When CeRhAs (cerium rhodium arsenide) (space group Pnma) is calculated with optB88-vdW, the elastic constant C33 is 200 GPa, the elastic constant C44 is 25.8 GPa and the elastic constant C66 is 36.4 GPa.

Experiment gives GdB6 (Pm-3m) a C44 of 42 GPa (single crystal, 200 K, ultrasonic). When GdB6 (gadolinium boride) (space group Pm-3m) is calculated with B3LYP, the elastic constant C33 is 470 GPa, the elastic constant C44 is 56.3 GPa and the elastic constant C66 is 56.3 GPa.